Calculated properties

Task: estimate the r2SCAN+rVV10 result for a neutral nickel antisite on the iron site in FeRhNi2 in P4/mmm (32 atoms per supercell, pure elements as reference) (remark: doubtful: it includes the strain energy of another functional's geometry).
Answer: formation energy 0.9 eV

Q: What does optB88-vdW give for a neutral lead antisite on the selenium site (site 2 of 2) in ordered PbS0.625Se0.375 in P-1 (32 atoms per supercell, pure elements as reference) (remark: doubtful: it includes the strain energy of another functional's geometry)?
A: The formation energy is 3.2 eV.

Task: estimate the DFT (r2SCAN) result for the neutral niobium vacancy in TaNb4Ga3 in C2/c (32 atoms per supercell, pure elements as reference).
Answer: formation energy 3.0 eV

Task: estimate the DFT (r2SCAN) result for a neutral titanium antisite on the strontium site (site 2 of 2) in Sr3Ta2TiO9 in P-3m1 (45 atoms per supercell, pure elements as reference).
Answer: formation energy 4.0 eV

Task: estimate the DFT (PBEsol) result for the neutral barium vacancy in Ba2RuH6 in Fm-3m (36 atoms per supercell, pure elements as reference).
Answer: formation energy 5.8 eV

Task: estimate the DFT (r2SCAN) result for a neutral Na-on-Hg antisite in NaHgF3 in R3c (40-atom cell, from the pure elements) (remark: doubtful).
Answer: formation energy -1.5 eV

Task: estimate the SevenNet-0 (machine-learned potential) result for a neutral Pb-on-Te antisite (site 1 of 2) in Pb3CdSeTe3 in Pmmm (32-atom cell, from the pure elements).
Answer: formation energy 1.1 eV

Q: What does MACE-MPA-0 (machine-learned potential) give for the neutral tin vacancy in Ba3Au9Sn2 in C2/m (28 atoms per supercell, pure elements as reference)?
A: The formation energy is 0.8 eV.

Q: What does DFT (r2SCAN) give for the neutral mercury vacancy (site 2 of 4) in ordered Cd0.5Hg0.5S0.625Te0.375 in Pm (32 atoms per supercell, pure elements as reference) (remark: doubtful)?
A: The formation energy is 1.4 eV.

Task: estimate the DFT (PBEsol) result for a neutral phosphorus antisite on the silicon site (site 1 of 2) in PdSi3P4 in I-42m (32 atoms per supercell, pure elements as reference).
Answer: formation energy 1.3 eV

Task: estimate the DFT (PBEsol) result for the neutral carbon vacancy in Ti4SiC2Sb in P-6m2 (32 atoms per supercell, pure elements as reference).
Answer: formation energy 2.8 eV

Q: What does MS1 give for a neutral tellurium antisite on the antimony site in a sheet of SnBiSbTe4 (28 atoms per supercell, pure elements as reference) (remark: doubtful: it includes the strain energy of another functional's geometry)?
A: The formation energy is 1.0 eV.